First-principles data

Ba7F48Ir8Mg [P-1] by DFT (r2SCAN) → shear modulus 22 GPa, elastic modulus (E) 54 GPa
As6Ca4Ir7 [Im-3m] by DFT (r2SCAN) → shear modulus 77 GPa, elastic modulus (E) 196 GPa
KMo2SbSe [P-6m2] by r²SCAN+rVV10 → shear modulus 17 GPa, elastic modulus (E) 43 GPa
TiGe [Pnma] by DFT-PBEsol → shear modulus 80 GPa, elastic modulus (E) 202 GPa
LiZnGe3N5 [P21] by DFT (r2SCAN) → shear modulus 96 GPa, elastic modulus (E) 238 GPa
Hf5N8Th [P4332] by DFT (r2SCAN) → shear modulus 90 GPa, elastic modulus (E) 237 GPa
CrAs [P63/mmc] by DFT (r2SCAN) → shear modulus 68 GPa, elastic modulus (E) 166 GPa
Hf3O12Sc4 [P-1] by DFT (r2SCAN) → shear modulus 82 GPa, elastic modulus (E) 217 GPa
K3Sc10S15 [C2/m] by DFT (r2SCAN) → shear modulus 31 GPa, elastic modulus (E) 76 GPa
GaGe4KSe10 [I-4] by r²SCAN+rVV10 → shear modulus 6 GPa, elastic modulus (E) 16 GPa
BiLa3Se3 [P213] by DFT (r2SCAN) → shear modulus 28 GPa, elastic modulus (E) 72 GPa
Cu2HgO4 [Pbcm] by DFT (r2SCAN) → shear modulus 33 GPa, elastic modulus (E) 88 GPa
AlC3Ta2Ti2 [R-3m] by DFT (r2SCAN) → shear modulus 165 GPa, elastic modulus (E) 398 GPa
C4TcW3 [P-6m2] by DFT (r2SCAN) → shear modulus 294 GPa, elastic modulus (E) 708 GPa
EuGe39S8Se32 [P1] by DFT (r2SCAN) → shear modulus 11 GPa, elastic modulus (E) 29 GPa
aluminium phosphide [P42/mnm] by r²SCAN+rVV10 → shear modulus 31 GPa, elastic modulus (E) 84 GPa